Computed values

Formula & System & Method & Remark & Infrared intensity (per cell, field normal to the surface) [km/mol] \\
\hline
clean, 2×1-reconstructed (001) face of silicon & band of the scissor of BH2 bonded to two Ge (one mode per cell) at the reacting site after the step BH3(g) → BH2* + H* (at the two atoms of one dimer (bare Ge and bare Ge)), 2.4 nm² per periodic cell & PBEsol & not checked against measurements; the product may have lower forms & 6.3 \\